DFT results

bare W(110), reaction Hf(NMe2)4 → Hf(NMe2)3* + NMe2* (Hf(NMe2)4 = tetrakis(dimethylamido)hafnium) at a full inhibitor layer of butanethiol (bound by BuSH → C4H9* + S* + ½ H2; 2.7 per nm²), less one molecule per cell,, 1.48 nm² cell; r2SCAN+rVV10; partial charge of the reacting W atom at the transition state from Bader analysis: 0.41 e; partial charge of the reacting Hf atom at the transition state from Bader analysis: 2.35 e; partial charge of the reacting N atom at the transition state from Bader analysis: -1.21 e